{"formula": "tetragonal BeCd3Te4", "sg": "I-42m", "case": "Ga dopant on a Cd site (site 1 of 2), 1 of 15 replaced", "xc": "DFT (r2SCAN)", "net spin moment of the cell [μB]": 0.998, "largest spin moment on one atom [μB]": 0.227}
{"formula": "tetragonal NpAs2", "sg": "P4/nmm", "case": "neutral Np interstitial, 24-atom supercell", "xc": "DFT (PBEsol)", "remark": "doubtful", "net spin moment of the cell [μB]": 25.03}
{"formula": "monoclinic Rb2Zn2OS2", "sg": "C2/m", "case": "neutral Zn monovacancy, 28-atom supercell", "xc": "DFT (r2SCAN)", "net spin moment of the cell [μB]": 2}
{"formula": "hcp Ni", "sg": "P63/mmc", "case": "substitutional Zn dopant, 1 of 36 replaced", "xc": "DFT (PBEsol)", "remark": "doubtful", "net spin moment of the cell [μB]": 21.5}
{"formula": "Mg2PN3", "sg": "Cmc21", "case": "Cd substituting for P, 12.5% Cd", "xc": "DFT (r2SCAN)", "net spin moment of the cell [μB]": 3, "largest spin moment on one atom [μB]": 0.693}
{"formula": "rhombohedral LiCaCl3", "sg": "R3c", "case": "neutral Li-on-Ca antisite, 40-atom supercell", "xc": "DFT (r2SCAN)", "net spin moment of the cell [μB]": 0.949, "largest spin moment on one atom [μB]": 0.098}
{"formula": "MgZn6Se7", "sg": "R3m", "case": "neutral H interstitial, 42-atom cell", "xc": "DFT (PBEsol)", "remark": "doubtful", "net spin moment of the cell [μB]": 0.322, "largest spin moment on one atom [μB]": 0.049}
{"formula": "rhombohedral Rh2AgSn4", "sg": "R-3m", "case": "Fe dopant on a Rh site, 1 of 8 replaced", "xc": "r²SCAN+rVV10", "remark": "doubtful", "net spin moment of the cell [μB]": 2.005}
{"formula": "hexagonal InGaO3", "sg": "P63/mmc", "case": "Ta dopant on a Ga site, 1 of 6 replaced", "xc": "DFT-LDA", "remark": "doubtful", "net spin moment of the cell [μB]": 0.002, "largest spin moment on one atom [μB]": 0.001}
{"formula": "LiYW2O8", "sg": "P2/c", "case": "Hg substituting for Li, 1 in 4", "xc": "DFT (PBEsol)", "net spin moment of the cell [μB]": 1, "largest spin moment on one atom [μB]": 0.179}
{"formula": "CuCoNiO4", "sg": "Imma", "case": "N substituting for O (next to 1 Co, 1 Cu and 2 Ni), 1 in 16", "xc": "DFT (r2SCAN)", "net spin moment of the cell [μB]": 1}
{"formula": "KCeSiS4", "sg": "P21", "case": "P substituting for S (site 2 of 4), 12.5% P", "xc": "PBEsol+D3(BJ)", "net spin moment of the cell [μB]": 1, "largest spin moment on one atom [μB]": 0.544}
{"formula": "orthorhombic TlSn2Br5", "sg": "Fmmm", "case": "In dopant on a Sn site, 1 of 8 replaced", "xc": "AM05", "net spin moment of the cell [μB]": 1.002, "largest spin moment on one atom [μB]": 0.334}
{"formula": "orthorhombic SrSiO3", "sg": "Pna21", "case": "Sb dopant on a Si site, 1 of 8 replaced", "xc": "DFT-LDA", "net spin moment of the cell [μB]": 1.003, "largest spin moment on one atom [μB]": 0.232}
{"formula": "LaH2Cl", "case": "neutral Cl monovacancy in a sheet, 72-atom supercell", "xc": "vdW-DF2", "net spin moment of the cell [μB]": 1, "largest spin moment on one atom [μB]": 0.100}
{"formula": "rock-salt PbTe", "case": "Pt dopant on a Pb site, 1 of 16 replaced", "xc": "PBEsol+U", "remark": "doubtful", "net spin moment of the cell [μB]": 0.494, "largest spin moment on one atom [μB]": 0.113}